Formula, Symmetry, System, Functional, Remark, Heat of formation [eV per atom]
monoclinic Ca2LaYGa4Si2Ge2, "C2/m, no. 12", -, MACE-MPA-0 (machine-learned potential), -, -0.58
monoclinic Ag6ZnGa5, "C2/m, no. 12", -, r2SCAN+SOC, doubtful: it includes the strain energy of another functional's geometry, 0.04
monoclinic Fr3YLu2S6, "C2/m, no. 12", -, r²SCAN, -, -2.08
monoclinic Na7Ag5Sb4O16, "P2, no. 3", -, r²SCAN, -, -1.40
monoclinic La5YC3Se3, "Cm, no. 8", -, PBEsol, -, -1.02
ZrNbO4, I41md, -, LDA, doubtful: it includes the strain energy of another functional's geometry, -3.33
tetragonal Hf4NbVGe4, "P4/m, no. 83", -, HSE06, -, -0.72
rhombohedral In3AlAs2Sb2, "R3m, no. 160", -, LDA, doubtful: it includes the strain energy of another functional's geometry, -0.12
monoclinic ScIBr, "P21/m, no. 11", -, r²SCAN, doubtful: it includes the strain energy of another functional's geometry, -1.64
tetragonal Ru4Ir4Ni, "I4/mmm, no. 139", -, LDA, doubtful: it includes the strain energy of another functional's geometry, 0.01
orthorhombic IrAlO4, "Cmmm, no. 65", -, PBEsol, -, -1.73
orthorhombic HfNb11, "Cmmm, no. 65", -, PET-MAD-S 1.6 (machine-learned potential), -, 0.01
orthorhombic Li2SOH2, "Pmn21, no. 31", -, HSE06, -, -1.20
rhombohedral Ca3TaNb3N8, "R-3m, no. 166", -, PBEsol, -, -1.26
tetragonal CoCu, "P4/nmm, no. 129", -, PBEsol, -, 0.11
CuNiV2O7, Cc, -, AM05, doubtful: it includes the strain energy of another functional's geometry, -1.74
rhombohedral Li2TlAsI6, "R-3, no. 148", -, MS2, doubtful: it includes the strain energy of another functional's geometry, -0.79
GaAl2PSb2, Imm2, -, r2SCAN+SOC, doubtful: it includes the strain energy of another functional's geometry, -0.34
triclinic Ga7N3Sb2As2, "P1, no. 1", -, PBEsol, -, -0.13
PdCu2Ag6, Immm, -, r²SCAN, -, 0.03
tetragonal Ni4AgAl5, "P4/mmm, no. 123", -, r2SCAN+rVV10, -, -0.54
monoclinic Hf3TiS2Se6, "C2/m, no. 12", "2D slab, 1-layer", rVV10, -, -1.23
monoclinic NaOsOCl4, "C2/m, no. 12", -, r2SCAN+D3(BJ), -, -1.15
Mg3RuPd2InGe2, Amm2, -, r²SCAN, -, -0.43
orthorhombic WMoS2Se2, "Pmc21, no. 26", "2D slab, 1-layer", rev-vdW-DF2, -, -0.75
SrCa2Zn8Ga, R-3m, -, r²SCAN, -, -0.29
tetragonal FePt4Pd, "P4/mmm, no. 123", -, HSE06, doubtful: it includes the strain energy of another functional's geometry, -0.25
6H-barium ruthenate, -, -, r2SCAN+rVV10, -, -2.08
tetragonal Ta5Mo4Co, "P4/mmm, no. 123", -, HSE06, doubtful: it includes the strain energy of another functional's geometry, -0.12
orthorhombic SrSnS2, "Pmn21, no. 31", -, r²SCAN, doubtful: it includes the strain energy of another functional's geometry, -1.41
rhombohedral YGaO3, "R-3c, no. 167", -, HSE06, -, -2.78
tetragonal Ba6CaMg, "I4/mmm, no. 139", -, LDA, doubtful: it includes the strain energy of another functional's geometry, 0.07